Calculated properties

Ta2GaN (space group P6_3/mmc); r²SCAN; E_form -0.71 eV per atom
CaYAl4 (space group F-43m); r²SCAN; E_form -0.46 eV per atom
Hf6C5Cl (space group C2/m); r²SCAN; E_form -1.04 eV per atom
defect chalcopyrite HgAl2Se4; r²SCAN+rVV10; E_form -0.81 eV per atom
Sc31AsO64 (space group Cm); r²SCAN; E_form -3.06 eV per atom
copper cadmium tin sulphide (space group Pmn2_1); r²SCAN; E_form -0.53 eV per atom
CaMoN2 (space group Pnma), nonmagnetic calculation; r²SCAN; E_form -0.95 eV per atom
DyAl (space group Pm-3m); r²SCAN; E_form -0.45 eV per atom
Mo16Ni31Sb (space group Fmm2); r²SCAN; E_form -0.01 eV per atom
Ag8CdAl2 (space group C2/m); r²SCAN; E_form -0.04 eV per atom
InAl2Sb3 (space group Cc); HSEsol; E_form -0.24 eV per atom
bismuth disulfide (space group C2/m); rev-vdW-DF2; E_form -0.35 eV per atom